| Formula | Case | Method | Hirshfeld charge on the less positive Si at the reaction site in the product [e] | Hirshfeld charge on the more positive Si at the reaction site in the product [e] |
|---|---|---|---|---|
| vapor-phase SiF2 insertion into a bond of SiCl4 producing SiCl3SiClF2 | - | ωB97X-D3(BJ) | 0.26 | 0.40 |
| gas-phase reaction Si(CH3)3(N(CH3)2) + Si(O)(OSiH3)2 → Si(CH3)3(OSi(OSiH3)2(N(CH3)2)) | second reactant: a molecular model of a silanone, which is an Si=O; surface modeled: silica | ωB97X-D3(BJ) | 0.46 | 0.57 |
| the gas-phase reaction Si(CH3)3(N(CH3)2) + cyclo[OSiH2OSiH2] → Si(CH3)3(OSiH2OSiH2N(CH3)2) | second reactant: a molecular model of a siloxane ring of two Si; surface modeled: silica | ωB97X-D3(BJ) | 0.43 | 0.45 |
| gas-phase reaction SiCl(CH3)3 + cyclo[CH2SiH2CH2SiH2] → Si(CH3)3(CH2SiH2CH2SiH2Cl) | second reactant: a molecular model of a carbosilane ring of two Si; surface modeled: a low-k organosilicate | ωB97X-D3(BJ) | 0.35 | 0.38 |